Calculated properties

We ran PBEsol ΔSCF on r²SCAN+rVV10 geometries on a C atom (bonded to 3 H and Si; one of 3 alike) of intact adsorbed SiHMe3 on HfO2(-111) (monoclinic, clean surface) (surface concentration Γ = 0.76 nm⁻²) (remark: not checked against measurements) and found that its core-level C 1s binding-energy shift (relative to C bonded to 3 H and Si in gaseous SiHMe3) is -0.22 eV. We ran binary-encounter-Bethe (BEB) theory on G0W0 levels//ωB97X-D3(BJ) on gaseous OsOF4 (name: tetrafluorooxoosmium) (remark: not checked against measurements) and found that its electron-impact ionization rate constant (Maxwellian EEDF, Te = 2 eV) is 4.8e-17 m³/s, its electron-impact ionization rate constant (Maxwellian EEDF, Te = 3 eV) is 6.2e-16 m³/s, its electron-impact ionization rate constant (Maxwellian EEDF, Te = 5 eV) is 6.2e-15 m³/s and its electron-impact ionization rate constant (Maxwellian EEDF, Te = 10 eV) is 4.6e-14 m³/s. We ran r²SCAN with a full core hole on the O atom (of those within 4 Å) whose 1s level changes most at an O vacancy (charge +2) in amorphous phase of In-Ga-Zn-O with 1:1:2 cation stoichiometry (remark: such values missed their lab check; a learned potential made the glass; some sites aren't minima in HSE06; most sites include a lasting rearrangement of the glass) and found that its O K-edge onset shift relative to the same atom without the defect, averaged over the 3 sites bonded to 2 In and 2 Zn is 0.11 eV, its mean O K-edge threshold shift with respect to the defect-free structure at the same site, 3 sites bonded to 1 In, 1 Ga and 1 Zn is -0.51 eV, its mean O K-edge threshold shift with respect to the defect-free structure at the same site, 5 sites bonded to 1 In, 1 Ga and 2 Zn is -0.23 eV, its defect-induced shift of the O K-edge XANES centroid for the same atom (mean of 35 sites) is -0.03 eV, its defect-induced shift of the O K-edge XAS centroid for the same atom (lowest of 35 sites) is -0.65 eV and its first-moment (centroid) shift ΔE of the O K-edge absorption versus the same atom in the defect-free host, highest of 35 sites is 0.57 eV. We ran transition-state theory on HSE06-D3(BJ)//r²SCAN+rVV10 on the etch step (*O)3SiF + CHF3(g) → (*O)2SiF2 + *OCHF2 (CHF3 breaking the Si-O back bond) on SiO2 (amorphous, F coverage 4.1 nm⁻²) (Si center, neighbors before reaction F (1.56 Å), O (1.61 Å), O (1.62 Å) and O (1.64 Å), scission of the 1.64 Å bond, 1.45 nm² cell) (remark: r2SCAN+rVV10 missed its lab check on barriers; a lower path may exist; one patch of a glass that a learned potential made; one site of one small amorphous model; the surface is metastable, as it has a lower form) and found that its log base 10 of the number of barrier crossings per second per open site from the gas at 25 °C and 1 Torr is -46.1, its log base 10 of the number of barrier crossings per second per open site from the gas at 250 °C and 1 Torr is -25.4, its log base 10 of the number of barrier crossings per second per open site from the gas at 600 °C and 1 Torr is -14.2, its log10 of the rate constant in s⁻¹ for reaction from the adsorbed state at 25 °C is -40.2, its log10 of the rate constant in s⁻¹ for reaction from the adsorbed state at 250 °C is -17.7 and its log10 of the rate constant in s⁻¹ for reaction from the adsorbed state at 600 °C is -5.8. We ran HISS + one-dimensional multiphonon theory with HSE06 coupling on the V_{C}-N_{C} complex in 4H-SiC (P63mc) (at the h site of C and the k site of C, spin moment 1 μB in charge state +2 and 0 μB in charge state +1) (remark: a lower electronic state was found; the pair isn't bound at some charges; the carrier changes its orbital on the way; such values missed their lab check badly, and real capture can be far faster) and found that its direct MPE hole capture cross section at room temperature (initial charge +1) is 7.3e-20 cm². When an O atom (bonded to 1 Ga and 3 Zn; 2.79 Å from the defect) at an O vacancy holding one H (charge -1; as H on metal; the missing O was bonded to 2 Ga and 1 Zn; nearest metals Ga at 1.4 Å, Ga at 1.6 Å, Zn at 1.7 Å, Zn at 3.2 Å and Zn at 3.3 Å) in amorphous gallium zinc oxide with an atomic Ga:Zn ratio of 1:5 is calculated with DFT (r2SCAN) (remark: such values missed their lab check; a learned potential made the glass; it may ionize in a larger cell; metals trap two of the electrons, and in HSE06 such forms are almost never as stable as charge +1), the ¹⁷O QCC (C_Q) is 3.06 MHz and the electric-field-gradient (EFG) asymmetry η is 0.39. When the protonolysis reaction SiHCl3(g) + CH3C(O)OH(g) → SiHCl2OC(CH3)(O)(g) + HCl(g) is calculated with PBE0-D3(BJ) on a saddle from the learned potential OrbMol-v2 (remark: not checked against measurements; DFT didn't confirm this saddle), the singlet transition-state energy without ZPE relative to the free reactants is 34.8 kJ/mol. When randomly distributed Zn_Mo substitutional defects in Mo (Im-3m) (c = 3.0/100 per lattice site) is calculated with LDA on PBEsol geometries, the DOS at EF is 0.56 states/(eV atom). When Zn substituted at the Ru position in non-crystalline Ru46W28N26 (site-averaged) is calculated with DFT (r2SCAN) (remark: not checked against measurements; a learned potential made the glass; only 1 site gave a value; sites were chosen for an easy hop of the host's atom), the vacancy-mediated migration barrier into an adjacent Ru vacancy is 0.25 eV and the activation energy of the vacancy hop relative to that of Ru itself (difference in barriers minus vacancy binding) is -0.61 eV. We ran r²SCAN ΔSCF on r²SCAN+rVV10 geometries on a Ru atom (bonded to H and 5 C, and to O and 3 Ru of the surface) of intact adsorbed (benzene)(1,3-cyclohexadiene)ruthenium on Ru(0001)-(2×2) with 0.25 ML of O in hcp sites (surface concentration Γ = 0.99 nm⁻²) (remark: its lab check passed, but had no case like this; partly dissociated, with a bond stretched by over 18%; at best metastable, as a reacted form is lower; less sure for a transition metal in a compound) and found that its EB(Ru 3d5/2) (EF = 0, calibrated to one experimental line) is 279.67 eV, its Ru 3d5/2 CLS relative to the substrate component is -0.32 eV, its initial-state contribution to the Ru 3d5/2 core-level shift relative to the substrate peak is -0.68 eV and its core-hole screening contribution to the Ru 3d5/2 BE shift relative to the substrate signal is 0.36 eV. We ran r²SCAN+rVV10 on the reaction In-O + NH3 → In-NH2 + H-O of one molecule with one In-O bond in a-InGaZnO4 (at one 2.12 Å bond picked for a low transition state, with the attacked In bonded to 6 O, and the leaving O to 1 Zn and 2 In at angles of 116° and 138° to the bond, at the transition state) (remark: a learned potential made the glass; other bonds change too) and found that its attacked-In Bader charge is 1.92 e, its net Bader charge on the departing O is -1.31 e, its QTAIM charge of the molecule's N atom is -1.39 e and its q_Bader(transferred H) is 0.60 e. We ran LAK ΔSCF on r²SCAN geometries on a Ga atom (with a share of the trapped electrons; neighbours O at 1.87, 1.87 and 1.93 Å; nearest metal In at 2.65 Å; 3.41 Å from the defect) at interstitial H (charge -1; as a hydroxyl; nearest metals Ga at 2.4 Å, In at 2.5 Å, In at 2.6 Å, Ga at 2.9 Å and In at 3.1 Å) in amorphous phase of In-Ga-Zn-O with 3:1:1 cation stoichiometry (remark: not checked against measurements; a learned potential made the glass; it may ionize in a larger cell; metals trap two of the electrons, and in HSE06 such forms are almost never as stable as charge +1; includes a lasting rearrangement of the glass; without the cell's charged background, about 0.2 eV higher per unit of positive charge) and found that its Ga 2p binding energy relative to the average for gallium in the defect-free film is -0.74 eV. When the abstraction reaction SiH2Cl2 + Br → SiHCl2 + HBr in the gas phase is calculated with transition-state theory with Eckart tunneling on ωB97M-V//ωB97X-D3(BJ), the common logarithm of the limiting high-pressure reaction probability per collision at 100 °C is -4.8, the common logarithm of the limiting high-pressure reaction probability per collision at 200 °C is -4.0, the common logarithm of the limiting high-pressure reaction probability per collision at 300 °C is -3.4 and the common logarithm of the limiting high-pressure reaction probability per collision at 400 °C is -3.0. We ran HSE06 on r²SCAN geometries on Pd_Si at the 90° Shockley partial in Si (Fd-3m) (Burgers vector 1/6⟨112⟩, line along ⟨110⟩, glide plane (111), core structure: glide set, with the double-period reconstruction, one defect per 15.4 Å of line) (remark: not checked against measurements) and found that its thermodynamically stable defect charge state at the core, midgap Fermi level is 0.00 e, its equilibrium charge state q in the bulk for EF = E_VBM + Eg/2 is 0.00 e, its (0/-1) transition level above the bulk valence band maximum for the defect at the dislocation core is 0.82 eV, its (-1/-2) transition level above the bulk valence band maximum for the defect at the dislocation core is 0.93 eV, its ε(+2/+1) − E_VBM in the bulk is 0.07 eV and its ε(+1/0) − E_VBM in the bulk is 0.36 eV. We ran hybrid DFT (HSE06) on a Si vacancy near the interface of nitrided SiO2 on Si0.75Ge0.25(110) strained to Si (Si0.75Ge0.25 side of interface 1, d = 2.7 Å, NN = 2 Ge + 2 Si) (remark: one site in one model; a nearby site is lower; a lower state of another sort isn't counted; the defect moves or rebonds away from this site; includes a wider rearrangement of the stack; its rebonding leaves an atom further out short of a bond; not converged with the cell's size; this method missed its lab check) and found that its effective correlation energy U for defect charge q = +1 is 0.37 eV and its effective correlation energy U for defect charge q = 0 is 0.59 eV. When the W_{Hf}-Mg_{Hf} complex in ordered Hf0.5Zr0.5O2 (Pc) (polar orthorhombic phase, Hf and Zr in alternate (001) planes, charge -2, spin 1, about C1 symmetry, nucleus: Hf with 7 O at 2.05 to 2.25 Å, 3.53 Å from the atom with the most spin) is calculated with DD-PBE0 on HSE06 geometries (remark: hardly checked against measurements for such a metal; the isotropic part lacks core polarization), the A_iso(¹⁷⁷Hf) is 4.26 MHz and the ¹⁷⁷Hf anisotropic hyperfine parameter b (A∥ = a + 2b) is 0.28 MHz. We ran DFT (r2SCAN) on Co substituting for Al at a c-type threading screw dislocation (TSD) in AlN (P63mc) (b = [0001], line direction [0001], lowest-energy core found, one defect every 10.0 Å along the line) (remark: this method missed its lab check in Si) and found that its defect–dislocation interaction energy at defect charge q = -1, with attraction counted as positive is 2.09 eV, its defect–dislocation interaction energy at defect charge q = 0, with attraction counted as positive is 2.47 eV and its defect–dislocation interaction energy at defect charge q = -2, with attraction counted as positive is 3.65 eV. We ran ωB97M-V/SMD//B3LYP-D4 on neutral aqueous hydrolysis of Si(OH)3–N(CH3)SiH3 (a cluster mimicking SiCN) at the Si–N bond (associative reaction in pure water with 3 more waters included explicitly) (remark: this method missed its lab check) and found that its relative electronic energy of the pre-reactive complex (separated reactants set to zero) is -42.4 kJ/mol, its electronic energy change from the separated reactants to the first transition state (forming the Si-O bond) is 20.7 kJ/mol, its electronic energy change on forming the intermediate adduct from the isolated reactants is 9.9 kJ/mol, its electronic energy of TS2 (Si–N bond cleavage and 3 H transfers) relative to separated reactants is 29.8 kJ/mol and its electronic energy of the product complex relative to the isolated reactants is -74.4 kJ/mol. When a single interstitial V atom in a-TiB2 (seeded in the largest open-volume sites and relaxed, site-averaged) is calculated with RPBE on r²SCAN geometries (remark: the same calculation in r2SCAN missed its lab check; a learned potential made the glass; the glass settled further at some sites; other atoms move most in some hops; some hops don't start from their lowest state; single hops understate the barrier to diffusion), the lowest single-hop migration barrier is 2.15 eV and the dissolution energy at the saddle point of the lowest-barrier hop, relative to bulk V is 1.11 eV. We ran r²SCAN+rVV10//rev-vdW-DF2 on the reaction AlH3(N(CH3)3)* → AlH2(N(CH3)3)* + H* on Rh(111) precovered with 1.3 hfac per nm² (1.57 nm² cell, hfac: hexafluoroacetylacetonate) (remark: the same calculation in rev-vdW-DF2 missed its lab check on clean surfaces' barriers; it may split as it lands; the slab's lower magnetic state isn't used) and found that its energy barrier for the surface reaction from the adsorbed initial state is 0.07 eV. When the etch step (*N)2SiCl2 + HCl(g) → (*N)SiCl3 + *NH (HCl breaking the Si-N back bond; once the site has reacted with 1 HCl; the site also has a dative bond to *NH2) on β-Si3N4(0001) with 6.0 Cl and 6.0 NH per nm² (1.50 nm² cell) is calculated with rev-vdW-DF2//r²SCAN+rVV10 (remark: r2SCAN+rVV10 missed its lab check on barriers; a barrierless path may exist; a higher saddle may lie on the way; includes the relief of any strain from the step before; other bonds change too; the saddle covers only a later part of the step; the saddle covers only part of the step), the reverse activation barrier is 3.19 eV. We ran HSE06 on r²SCAN geometries on an O atom (bonded to 3 Ga; 3.78 Å from the defect) at an O vacancy with one H 2.9 Å away (charge -1; as H on metal; the missing O was bonded to 3 Ga; the metals nearest to the vacant site are Ga at 1.3 Å, Ga at 1.6 Å, Ga at 2.6 Å, Ga at 3.5 Å and Ga at 3.5 Å) in amorphous Ga2O3 (remark: such values missed their lab check; a learned potential made the glass; metals trap two of the electrons) and found that its ¹⁷O QCC (C_Q) is 5.13 MHz. When the etch step (*N)(*O)2Si(NH2) + HF(g) + HF(g) → (*N)(*O)2SiF + HF(g) + NH3(g) (HF replacing NH2, with a second HF as the proton's relay) on amorphous Si2N2O with NH2, OH and NH surface densities of 1.7, 3.4 and 3.4 nm⁻², respectively (Si site with initial bond lengths Si-O 1.63, 1.64 Å and Si-N 1.71, 1.72 Å, breaking the 1.71 Å bond, 1.18 nm² cell) is calculated with r²SCAN+rVV10 (remark: its edge-sharing tetrahedra may be unusually reactive; one patch of a glass that a learned potential made; one site of one small amorphous model; the surface is metastable, as it has a lower form), the calculated thin-slab band gap including surface states after the reaction step and removal of any gaseous product is 4.47 eV. We ran optB86b-vdW on AP-AlSe/SnS2 with GaSe-type AlSe above SnS2, AbC BaaB stacking (atomic planes listed from the bottom, A/B/C for anions, layers strained to share one in-plane unit cell) (remark: not checked against measurements) and found that its electrostatic potential difference (vacuum above minus vacuum below) is 90.0 mV, its interlayer shear phonon frequency with the layers treated as rigid is 16.1 cm-1 and its interlayer breathing mode frequency in the rigid-layer approximation is 30.7 cm-1.